Simulation summary

At the TASK level, Sr2SnBi2 (space group Cmc21) shows a hole effective mass m_h* harmonically averaged over directions of 0.263 mₑ. At the r2SCAN level, ZrSn2S5Se (space group Cm) (remark: doubtful) shows a hole effective mass m_h* harmonically averaged over directions of 0.415 mₑ. At the LDA level, ZrSn2S3Se3 (space group P3m1) shows a hole effective mass m_h* harmonically averaged over directions of 0.557 mₑ. According to WC, Cs2CaGeCl6 (space group Fm-3m) has a hole effective mass m_h* harmonically averaged over directions of 0.967 mₑ.